Simulation summary

crystal & space group & system & method & remark & result \\
\hline
MnSe₂ & P-3m1 & using the MnS₂ cell parameters & BEEF-vdW & - & computed electronic band gap 0.00 eV \\
MoAu₅ & Cmmm & - & r2SCAN-L & not the ground state; doubtful: it includes the strain energy of another functional's geometry & formation energy per atom 0.25 eV per atom \\
B₄P₃Sb & Amm2 & - & DFT-HSE06 & - & computed lowest direct bandgap 1.206 eV \\
Hf2NbIn & P4/mmm & - & DFT-PBEsol & - & polycrystalline Poisson's ratio ν (Hill average) 0.320; longitudinal sound velocity vl (polycrystalline) 3.976 km/s; S-wave velocity of the polycrystalline material 2.044 km/s; θD from the mean sound velocity 250.1 K \\
In₂AlGaNAs₃ & Cm & - & SevenNet-0+D3(BJ) (machine-learned potential) & - & lowest q = 0 optical phonon frequency ν_opt (minus sign if imaginary) 53.59 cm^-1 \\
CsRb₂Au₃Bi₂ & R-3m & - & DFT-HSE06 & - & computed electronic band gap 1.46 eV \\
Ta₃Ru₄Cu & Pmmm & +4.5% axial strain along [001] at fixed cross-section & MACE-MPA-0 (machine-learned potential) & - & lowest q = 0 optical phonon frequency ν_opt (minus sign if imaginary) 68.72 cm^-1 \\
LaZrBi & P4/nmm & - & DFT-r2SCAN & - & C33 122.8 GPa; C44 30.00 GPa; polycrystalline Poisson's ratio ν (Hill average) 0.304; longitudinal sound velocity vl (polycrystalline) 3.715 km/s; S-wave velocity of the polycrystalline material 1.972 km/s; θD from the mean sound velocity 212.2 K \\
InSiO₃ & P-31m & - & DFT-PBEsol & - & volume 13.6 A^3/atom \\
Y₃Ga₂InN₆ & C2/m & - & DFT-PBEsol & - & computed electronic band gap 0.22 eV \\
W₅TaN₆ & P3m1 & - & DFT-r2SCAN & - & computed electronic band gap 0.00 eV \\
Mn₃Pb & P6₃/mmc & - & DFT-r2SCAN & - & net magnetic moment μ 3.00 Bohr magnetons per atom \\
orthorhombic Ga₂Se₃ & Imm2 & - & PET-OMAD-S (machine-learned potential) & - & lowest q = 0 optical phonon frequency ν_opt (minus sign if imaginary) -39.19 cm^-1 \\
BiCuO4 & Cmmm & -0.5% biaxial strain in the (001) plane & MGGAC & - & D(E) averaged from about 0.2 eV below to about 0.2 eV above EF 0.393 states/eV per atom \\
KZnP & P6₃/mmc & - & DFT (LDA) & - & computed lowest direct bandgap 0.758 eV \\
ordered GeS₀.₅Se₁.₅ & Cm & under biaxial strain of -3.6% in the (001) plane & HSE06+D3(BJ) & - & lowest q = 0 optical phonon frequency ν_opt (minus sign if imaginary) 70.91 cm^-1 \\
ScCuSe₂ & P-42₁m & - & DFT-r2SCAN & - & volume 20.2 A^3/atom \\
Al5Sn & Cmmm & - & PET-MAD-S 1.6 (machine-learned potential) & without LO-TO splitting & highest Γ-point phonon frequency 291 cm^-1 \\
BaCu & R-3m & - & rSCAN & - & D(E) averaged from about 0.2 eV below to about 0.2 eV above EF 0.648 states/eV per atom \\
Cu₂Ti₄SbP₅ & Fmm2 & - & DFT-r2SCAN & doubtful & mixing enthalpy with respect to P-4m2 CuTi₂Sb₃ and P-4m2 CuTi₂P₃ 74.04 meV per atom \\
MgPbSe₂ & P-3m1 & - & DFT-HSE06 & - & volume 25.0 A^3/atom \\
ordered AlAs₀.₂Sb₀.₈ & R3m & - & DFT (LDA) & - & conduction-band effective mass 0.10 m0 \\
SrZrSi₂O₇ & C2 & - & DFT-PBEsol & - & K0 135 GPa \\
Y₄Ir₃Pd & P4/mmm & - & DFT-r2SCAN & - & room-temperature resistivity 10.1 micro-ohm cm \\
BaAuO₂ & C2/m & - & r2SCAN+D3(BJ)-ATM & - & computed electronic band gap 1.58 eV \\
SrMgAg₂In₂ & P-3m1 & strained +1.5% in shear between [1-100] and [0001] & DFT-HSE06 & - & computed electronic band gap 0.00 eV \\
ordered Si₀.₅Sn₀.₅ & Imm2 & - & MACE-MPA-0 (machine-learned potential) & - & volume 28.9 A^3/atom \\
Zr₂WIn & P4/mmm & - & DFT-r2SCAN & - & basal-plane ρe-ph at room temperature 29.49 micro-ohm cm; c-axis ρe-ph at room temperature 53.34 micro-ohm cm; λ 0.496; electron mean free path λ (300 K) 5.320 nm \\
Cd₇S₂Se₃Te₂ & R3m & - & HSE12s & - & conduction-band effective mass 0.13 m0 \\
Sc₂GaAlN₄ & P4/mmm & - & DFT-PBEsol & - & K0 217 GPa \\
CsKHfF₆ & P312 & - & DFT-r2SCAN & doubtful: two programs disagree under PBEsol; without LO-TO splitting & highest Γ-point phonon frequency 579 cm^-1 \\
SrAg₂PbS₄ & I-42m & under uniaxial strain of -1.5% in the [100] direction & PET-MAD-S 1.6 (machine-learned potential) & without LO-TO splitting & highest Γ-point phonon frequency 325 cm^-1 \\